Simulation summary

a parallel bilayer of GaSe-type AlSe on SnS2 in AbC AbbA stacking, sites lettered from the bottom, anions in capitals, strained to a common lattice by r2SCAN+rVV10 (remark: not checked against measurements) -> van der Waals gap (distance between facing atomic planes) 3.199 Å, potential step ΔV (upper minus lower vacuum) 93.6 mV, interlayer shear mode frequency in the rigid-layer approximation 16.6 cm^-1, rigid-layer breathing mode frequency 29.7 cm^-1, bottom-to-top interlayer electron transfer Δn -2.80 ×10¹² cm⁻²
GaSe-type In2SeTe homobilayer with Se-terminated inner faces and Te-terminated outer faces in AbbA BccB stacking, In pairs in the middle of each layer, site letters run upward through the stack, cations lowercase and anions uppercase by LDA (remark: not checked against measurements) -> van der Waals gap (distance between facing atomic planes) 2.773 Å, potential step ΔV (upper minus lower vacuum) 20.6 mV, interlayer shear mode frequency in the rigid-layer approximation 15.4 cm^-1, rigid-layer breathing mode frequency 24.2 cm^-1, ΔV (electrostatic potential averaged over atomic sites, top layer − bottom layer) 16.3 mV